We ran ωB97M-V//ωB97X-D3(BJ) on the gas-phase dissociative ionization e⁻ + Me2S → CH3SCH2 + H⁺ + 2 e⁻ (parent molecule: dimethyl sulfide) (remark: not checked against measurements) and found that its thermochemical threshold at 0 K is 17.40 eV.
When polar orthorhombic (Pca21) ZrO2 with Mg on 6.25% of the cation sites and compensating vacancies on 3.12% of the O sites (stress-free, one quasi-random Zr30Mg2O62 cell, single domain, axis 1 the long one and 3 along the polarization as counted from fluorite) is calculated with r²SCAN+rVV10 (remark: not checked against measurements), the elastic stiffness C44 is 64 GPa, the elastic stiffness C55 is 66 GPa and the elastic stiffness C66 is 90 GPa.
We ran r²SCAN+rVV10 on a rearranged form of bare β-Ga2O3(010), after replacing 5.1 O per nm² by S (1.37 nm² cell) (remark: from a provisional projection) and found that its mean ICOHP per S-Ga bond, added S with 2 Ga neighbors is -6.42 eV and its mean ICOBI per S–Ga bond, added S with 2 Ga neighbours is 0.95.
When a two-atom system of uncharged Li and Se in free space (lowest electronic state found, relative to the separate atoms) is calculated with scalar-relativistic ωB97M-V (remark: not checked against measurements), the interaction energy at a separation of 0.8 Å is 52.70 eV, the interaction energy at a separation of 0.9 Å is 34.39 eV, the interaction energy at a separation of 1 Å is 23.17 eV, the interaction energy at a separation of 1.1 Å is 15.60 eV, the interaction energy at a separation of 1.2 Å is 10.19 eV and the interaction energy at a separation of 1.3 Å is 6.265 eV.